Calculated properties

gaseous NiCp(OH)⁺ (doublet, cation of: (cyclopentadienyl)(hydroxo)nickel) was studied in ωB97X-D3(BJ), where its zero-point energy equals 2.650 eV.
gaseous Mo(CO)6 (name: hexacarbonylmolybdenum) was studied in ωB97X-D3(BJ), where its zero-point energy equals 1.360 eV.
gaseous IrMe(CO)⁺ (doublet, cation of: carbonyl(methyl)iridium) was studied in ωB97X-D3(BJ), where its zero-point energy equals 1.217 eV, its lowest harmonic wavenumber equals 124 cm-1 and its highest harmonic wavenumber equals 3177 cm-1.
Within ωB97X-D3(BJ), gaseous MoMeCl (name: chloro(methyl)molybdenum) is found to have a zero-point energy of 0.961 eV, a lowest harmonic wavenumber of 101 cm-1 and a highest harmonic wavenumber of 3135 cm-1.